Computed values

Within HSE06, O replacing F (site 1 of 3) in MnSrF5 [C2/c, No. 15] (site fraction 1/20) (remark: not the ground state; doubtful: this method may have relaxed the cell to another structure than the given one) is found to have a substitution energy of 2.97 eV.
Within TM, the (100) facet of Ir2TiScLa [I-4m2, No. 119] (4.3 Å thick) is found to have a work function of 3.09 eV.
Within r2SCAN, the (10-10) facet of Mg2Si [P-62m, No. 189] (18.2 Å thick) is found to have a surface energy of 0.93 J/m².
The (100) surface of Cs2MgI4 [I4/mmm] (8.7 Å film) was studied in r2SCAN, where its calculated smallest direct gap equals 3.493 eV.
The (11-20) facet of Sr2CN2F2 [P-3m1, No. 164] (10.0 Å thick) was studied in r2SCAN+D4, where its electron affinity equals 0.77 eV.
Within PBEsol, Ta replacing Nb in Al5Rh4Nb [P4/mmm, No. 123] (site fraction 1/4) is found to have a substitution energy of 0.18 eV.
Within PBEsol, Ta3Nb [P4/mmm] is found to have a density of states within about 0.4 eV of the Fermi level of 1.311 states/eV per atom.
O replacing N in ULiN2 [I4_1/amd, No. 141] (site fraction 1/16) was studied in LDA, where its density of states within about 0.4 eV of the Fermi level equals 1.048 states/eV per atom, its spin polarisation near the Fermi level equals 62.03 %, its net spin moment of the cell equals 8.975 μB and its largest spin moment on one atom equals 0.944 μB.
A slab cut parallel to the (100) plane of Rh2Ge (about 11 Å thick, with iridium in place of the outermost rhodium) was studied in HSEsol, where its density of states within about 0.2 eV of the Fermi level equals 0.501 states/eV per atom.
A neutral B vacancy (site 2 of 2) in La3B4 [Immm] (35-atom cell, B-rich) was studied in HSE06 (remark: doubtful: it includes the strain energy of another functional's geometry), where its formation energy equals 3.13 eV.
The (110) facet of MgSO4 [I4_1/amd, No. 141] (7.0 Å thick) was studied in PBEsol, where its surface energy equals 0.44 J/m².
CrMoV2 [Fm-3m, No. 225] was studied in MACE-MPA-0 (machine-learned potential), where its longitudinal speed of sound in a polycrystal equals 6.618 km/s, its transverse speed of sound in a polycrystal equals 2.968 km/s and its elastic Debye temperature equals 418.7 K.